According to r²SCAN, FeAgCaF6 [R-3] has a net magnetic moment μ of 0.00 Bohr magnetons per atom. At the RPBE against the same mixture level, CoTiO5H3 [P1] (compare: mixture) shows a ΔE_RPBE vs. competing-phase mixture of 41 meV per atom. According to r²SCAN, TaHfBaRbO6 [P4/nmm] has a crystal density of 8.11 g cm⁻³ and a cohesive energy of 6.69 eV/atom. According to r²SCAN, CsF2 [I4/mmm] has an average volume per atom of 23.1 Å3/atom. According to r2SCAN+rVV10, WOCl3 [P-1] has an average volume per atom of 21.9 Å3/atom. At the r2SCAN+U level, Cr2MgSiO6 [P-1] shows a crystal density of 4.21 g cm⁻³ and an energy relative to competing phases of 107 meV per atom. At the HSE level, CuMgAs [P4/nmm] shows a computed minimum direct band gap of 0.36 eV and a crystal density of 5.43 g cm⁻³. At the HSE level, HfGaS3 [P-3m1] shows a computed energy band gap of 1.27 eV. At the HSE level, ordered BSe0.5S0.5 [P2/m] shows a computed minimum direct band gap of 3.02 eV. According to r2SCAN+U, FeCsSiO4 [P63] has a max. atomic moment of 3.82 μ_B, a magnetization of 0.00 T and an energy of the lowest non-ferromagnetic order relative to the ferromagnetic state of -11 meV per magnetic atom. According to r2SCAN+U, CuFe2O4 [R3m] has an average volume per atom of 10.6 Å3/atom. According to r²SCAN, NbTc2Ge [Fm-3m] has a crystal density of 10.03 g cm⁻³, a cohesive energy of 6.03 eV/atom and a N(EF) of 0.597 per eV per atom.